Calculated properties

| Formula | Space group | Case | Theory | Result |
|---|---|---|---|---|
| MnPd2Pb | Fm-3m | +2.4% biaxial strain in the (001) plane, other dimensions held | PET-OMat-S (machine-learned potential) | energy relative to the unstrained structure 12.39 meV/atom; mean in-plane stress σ_∥ (positive = tensile) 4.450 GPa |
| cubic Rb2CaMgF6 | No. 225 | - | r2SCAN meta-GGA | density 3.804 g cm⁻³; mean nearest-neighbor separation 2.225 Å; lattice parameter a 8.481 Å; mean distance between the magnesium site and the 6 closest atoms 2.002 Å |